## Mg3BN3 (P63/mmc)
GW (G0W0@r2SCAN) results
calculated maximum gap around the Fermi energy: 2.918 eV
calculated energy gap between occupied and unoccupied states: 2.918 eV

## Cd₂MgSe₃ (#8), neutral native magnesium interstitial (Mgᵢ), 24-atom simulation cell
DFT-PBEsol results
calculated maximum gap around the Fermi energy: 0.469 eV
calculated energy gap between occupied and unoccupied states: 0.322 eV

## Sb₄SeTe₅, isolated sheet
AM05 results
calculated maximum gap around the Fermi energy: 0.609 eV
calculated energy gap between occupied and unoccupied states: 0.609 eV

## Ge₄S₂SeTe (#9), antimony atom occupying a tellurium lattice site (Sb_Te), 1 out of 4
rVV10 results
calculated maximum gap around the Fermi energy: 0.453 eV
calculated energy gap between occupied and unoccupied states: 0.000 eV

## F₄MgMn (#14), chlorine atom occupying a fluorine lattice site (Cl_F) (next to 1 Mg and 2 Mn), 1 out of 24
DFT (r2SCAN) results
calculated maximum gap around the Fermi energy: 3.643 eV
calculated energy gap between occupied and unoccupied states: 3.643 eV

## wurtzite-stannite Cu₂S₄SnZn, lead atom occupying a tin lattice site (Pb_Sn), 1 out of 4
DFT (LDA) results
calculated maximum gap around the Fermi energy: 0.694 eV
calculated energy gap between occupied and unoccupied states: 0.000 eV

## La₂O₆RuSr (#148)
optB88-vdW results
remark: doubtful
calculated maximum gap around the Fermi energy: 1.754 eV

## MgS₃Se₃Zn₅ (#8), neutral vacant sulfur site (Va_S) (next to 4 Zn), 36-atom simulation cell
r2SCAN0 results
calculated maximum gap around the Fermi energy: 3.749 eV
calculated energy gap between occupied and unoccupied states: 3.749 eV